{"formula": "ordered Ga0.5Al0.5As", "sg": "Pmn2_1, #31", "case": "(100) face, 8.1 Å thick film", "xc": "LDA", "ionization energy [eV]": 5.38}
{"formula": "SnSSe", "sg": "Imma", "case": "(110) surface, 8.0 Å film", "xc": "HSE06@PBE", "ionization energy [eV]": 6.38}
{"formula": "ordered Si0.5Ge0.25Sn0.25", "sg": "Pmm2, #25", "case": "silicon-site manganese (Mn_Si) (next to 2 Ge and 2 Si), 1 out of 16", "xc": "PBEsol", "unit-cell parameter a [angstrom]": 4.055, "lattice constant b [angstrom]": 4.114, "unit cell dimension c [angstrom]": 5.735, "⟨d⟩ from the doped site to its 4 NNs [angstrom]": 2.398, "per-atom volume change ΔV/V0 [%]": -0.079}
{"formula": "Ge2SiN4", "sg": "I-42d, #122", "case": "germanium-site antimony (Sb_Ge), 1 out of 8", "xc": "PBE+D3", "remark": "doubtful: the moment doesn't fit the electron count, so bands are partly filled on this k-mesh", "computed widest band gap in the vicinity of the Fermi level [eV]": 1.172, "computed energy gap between occupied and unoccupied states [eV]": 0.000}
{"formula": "La2O2Bi2Se3S", "case": "sheet", "xc": "PBE", "remark": "doubtful", "ionization energy [eV]": 5.12}
{"formula": "CoNi2Al3", "sg": "P-3m1", "case": "(10-10) surface, 14.0 Å film", "xc": "PET-MAD-S 1.6 (machine-learned potential)", "E_surf [J/m2]": 2.22}
{"formula": "niobium zinc aluminum silicide Nb4Zn3Al6Si3", "sg": "Pmm2, #25", "xc": "LDA (VWN)", "density of states within about 0.4 eV of the Fermi energy [states/eV per atom]": 0.276}
{"formula": "CrCo3S4Br4", "case": "sheet", "xc": "PBE", "heat of formation [eV/atom]": -0.53}
{"formula": "Pt3PdSi2", "sg": "C222", "xc": "revTPSS", "density of states within about 0.4 eV of the Fermi energy [states/eV per atom]": 0.309}
{"formula": "indium gallium arsenide In5GaAs6", "sg": "Pm, #6", "xc": "LDA", "heat of formation [eV/atom]": -0.21}
{"formula": "ordered Sn0.5Ge0.5O2", "sg": "Cmmm, #65", "case": "(010) face, 13.1 Å thick film", "xc": "r²SCAN", "remark": "doubtful: it includes the strain energy of another functional's geometry", "E_surf [J/m2]": 1.32}
{"formula": "titanium molybdenum nitride TiMo3N4", "sg": "P-6m2, #187", "xc": "PBE", "unit-cell parameter a [angstrom]": 2.855, "unit cell dimension c [angstrom]": 11.32}
{"formula": "Zr3Ga2 intermetallic", "sg": "P4/mbm, #127", "case": "(100) face, 10.9 Å thick film", "xc": "PBE", "WF [eV]": 3.27}
{"formula": "SrPd5", "sg": "P6/mmm", "xc": "PBE", "density of states within about 0.4 eV of the Fermi energy [states/eV per atom]": 0.885}
{"formula": "β-K2CO3", "sg": "C2/c", "case": "neutral O vacancy (site 2 of 2), 36-atom cell, from the pure elements", "xc": "r²SCAN", "defect formation energy [eV]": 4.85}
{"formula": "ordered Ge1.5Si1.5N4", "sg": "P-6, #174", "case": "neutral nitrogen self-interstitial (N_i), periodic cell with 28 atoms", "xc": "RPBE", "computed widest band gap in the vicinity of the Fermi level [eV]": 1.821, "computed energy gap between occupied and unoccupied states [eV]": 0.974}